rutile SnO2 (P42/mnm), In on Sn's site next to interstitial H, charge +1, spin 1/2, about C1 symmetry, nucleus: In with 6 O at 2.06 to 2.31 Å, part of the defect, 2.3 Å from the atom with the most spin by DD-PBE0 on HSE06 geometries (remark: the isotropic part lacks core polarization) => indium-115 isotropic HFC constant -46.3 MHz, axial hyperfine parameter b for indium-115 (with A∥ = a + 2b) -1.75 MHz